First-principles data

* Pt₃RuSi₄Zr₂ (space group P-4m2), neutral Ru-on-Pt antisite (4-fold site), 30-atom cell: DFT-r2SCAN average nearest-neighbor outward relaxation at the defect site -0.055 Å, greatest distance moved by any host atom 0.055 Å
* Cr₃N (space group P312), neutral Cr-on-N antisite, 24-atom cell: DFT-r2SCAN average nearest-neighbor outward relaxation at the defect site 0.291 Å, greatest distance moved by any host atom 0.377 Å
* AgMn₂Pd₉ (space group P4/mmm), neutral Mn vacancy, 48-atom cell: DFT-r2SCAN average nearest-neighbor outward relaxation at the defect site -0.026 Å, greatest distance moved by any host atom 0.033 Å
* Sr2AlGeAs (space group P-1), neutral Ge-on-Al antisite, 30-atom cell: DFT-r2SCAN average nearest-neighbor outward relaxation at the defect site 0.006 Å, greatest distance moved by any host atom 0.104 Å
* Mg₂Pt₉Ru (space group P4/mmm), neutral Pt vacancy (site 3 of 4), 24-atom cell: DFT-r2SCAN average nearest-neighbor outward relaxation at the defect site -0.008 Å, greatest distance moved by any host atom 0.044 Å
* AgN₂NaO₄ (space group Fdd2), neutral N vacancy (site 2 of 2), 32-atom cell: DFT-r2SCAN average nearest-neighbor outward relaxation at the defect site -0.590 Å, greatest distance moved by any host atom 0.824 Å
* Al₄GeN₆Zn (space group Cm), neutral Zn-on-Al antisite (site 2 of 2), 36-atom cell: DFT-r2SCAN average nearest-neighbor outward relaxation at the defect site 0.104 Å, greatest distance moved by any host atom 0.123 Å
* Ca2BiO4 (space group Fd-3m), neutral Bi vacancy, 56-atom cell: DFT-r2SCAN average nearest-neighbor outward relaxation at the defect site 0.593 Å, greatest distance moved by any host atom 0.593 Å
* MgSc3O (space group Pm-3m), neutral Mg-on-Sc antisite, 40-atom cell: DFT-r2SCAN average nearest-neighbor outward relaxation at the defect site 0.037 Å, greatest distance moved by any host atom 0.037 Å
* MgCd2S3 (space group Cm), neutral S vacancy (site 1 of 6), 36-atom cell: DFT-r2SCAN average nearest-neighbor outward relaxation at the defect site -0.199 Å, greatest distance moved by any host atom 0.848 Å
* Pb₇Se₃Te₄ (space group P1), neutral Te vacancy (site 3 of 4), 42-atom cell: DFT-HSE06 average nearest-neighbor outward relaxation at the defect site -0.141 Å, greatest distance moved by any host atom 0.473 Å
* calcite-type BO₃Yb, neutral B vacancy, 40-atom cell: DFT-r2SCAN average nearest-neighbor outward relaxation at the defect site 0.053 Å, greatest distance moved by any host atom 0.534 Å